ZrO2 (T phase, P42/nmc symmetry), in-plane cell vectors of the polar phase's (101) plane scaled by 0% biaxial strain, own orientation of lowest energy | DFT (r2SCAN) (remark: the same calculation in r2SCAN+rVV10 missed its lab check) | energy relative to the polar orthorhombic Pca2_1 film 31.5 meV per formula unit
α-quartz silica [No. 154], Sn–Ga defect pair (Sn_Si–Ga_Si), charge 0, spin 1/2, about C1 symmetry, nucleus: Si with 4 O at 1.60 to 1.62 Å, 4.68 Å from the atom with the most spin | r2SCAN on HSE06 geometries (remark: the isotropic part lacks core polarization) | Fermi-contact hyperfine coupling a for silicon-29 0.72 MHz | axial spin-dipolar term b of the ²⁹Si A-tensor (A∥ = a_iso + 2b) -0.10 MHz